crystal & system & functional & remark & thermochemical onset at 0 K [eV] \\
\hline
the gas-phase dissociative ionization e⁻ + CH2(SiMe3)2 → (CH3)2SiCH2Si(CH3)3⁺ (rearranged) + CH3 + 2 e⁻ & parent molecule: bis(trimethylsilyl)methane & CCSD(T)//ωB97X-D3(BJ) & not checked against measurements & 9.71 \\
the gas-phase dissociative ionization e⁻ + Se(CF3)Cl → SeCl⁺ + CF3 + 2 e⁻ & - & CCSD(T)//ωB97X-D3(BJ) & not checked against measurements & 11.86 \\
gas-phase dissociative ionization e⁻ + IrCp(CO) → IrCp⁺ + CO + 2 e⁻ & - & PBE0-D3(BJ)//ωB97X-D3(BJ) & not checked against measurements; a ground state's spin is unsure & 9.56 \\
electron-attachment-induced cleavage of vapor-phase MoClBr$_4$ into neutral MoBr$_4$ and the atomic chlorine anion & - & B2GP-PLYP-D3(BJ)//ωB97X-D3(BJ) & not checked against measurements & -1.46 \\